Relaxed structures from a DFT study of the aqueous equilibrium [Pt(C2H3O2)(H2O)3]⁺ + C2H3O2⁻ ⇌ [Pt(C2H3O2)2(H2O)2] + H2O; ligand, in any protonation state: acetate

They can include metastable forms and fragments. Learned potentials proposed many of the starting structures.

A dissolved species (4 C, 10 H, 6 O and 1 Pt atoms, singlet), relaxed in B3LYP-D4 in a continuum of water:
21
pbc="F F F"
Pt -0.802 0.512 -0.316
O -0.285 -0.693 1.222
C -1.051 -1.056 2.196
C -0.431 -2.011 3.181
O -2.238 -0.685 2.334
H -0.823 -1.819 4.189
H 0.664 -1.944 3.172
H -0.722 -3.034 2.891
O 1.111 0.192 -0.881
C 1.681 0.66 -1.94
C 3.135 0.301 -2.104
O 1.11 1.385 -2.785
H 3.738 1.166 -1.782
H 3.409 -0.567 -1.492
H 3.356 0.113 -3.164
O -1.246 1.694 -1.942
O -2.723 0.812 0.363
H -3.372 0.432 -0.255
H -1.438 2.607 -1.664
H -2.729 0.226 1.204
H -0.344 1.709 -2.428

A dissolved species with 12 outer waters (4 C, 34 H, 18 O and 1 Pt atoms, singlet), relaxed in B3LYP-D4 in a continuum of water:
57
pbc="F F F"
Pt 0.59 -1.928 0.113
O 1.343 -2.986 1.669
C 0.879 -3.051 2.866
C 1.617 -3.96 3.813
O -0.129 -2.416 3.262
H 1.9 -3.392 4.711
H 2.507 -4.397 3.346
H 0.934 -4.763 4.132
O 2.029 -2.921 -0.915
C 2.449 -2.658 -2.101
C 3.609 -3.481 -2.592
O 1.957 -1.768 -2.839
H 4.456 -2.805 -2.788
H 3.906 -4.246 -1.865
H 3.336 -3.953 -3.548
O -0.109 -0.965 -1.552
O -0.783 -0.947 1.268
H -1.748 -0.959 0.913
H -0.225 0.04 -1.446
H -0.736 -1.441 2.143
H 0.629 -1.13 -2.218
O 1.926 2.637 -1.952
H 1.998 3.39 -2.557
H 2.487 1.917 -2.345
O -3.192 -0.9 0.39
H -3.504 0.041 0.382
H -3.134 -1.136 -0.568
O 3.433 0.608 -2.953
H 3.736 0.755 -3.863
H 2.927 -0.233 -2.987
O -0.505 1.59 -1.351
H -0.567 1.743 -0.378
H 0.336 2.031 -1.631
O -2.812 -1.302 -2.327
H -2.959 -0.353 -2.536
H -1.844 -1.351 -2.183
O -0.388 1.784 1.404
H -0.344 0.808 1.482
H 0.521 2.157 1.32
O -4.08 1.696 0.076
H -3.54 2.382 0.527
H -3.789 1.73 -0.863
O -2.376 3.567 1.343
H -1.688 2.869 1.49
H -2.702 3.801 2.225
O 1.796 3.328 0.788
H 1.142 4.063 0.731
H 1.948 3.074 -0.148
O -2.975 1.501 -2.481
H -2.044 1.654 -2.181
H -3.119 2.095 -3.232
O -1 -2.718 5.871
H -1.753 -2.117 5.966
H -0.701 -2.599 4.939
O -0.234 5.267 0.644
H -0.36 5.59 -0.262
H -1.051 4.755 0.845
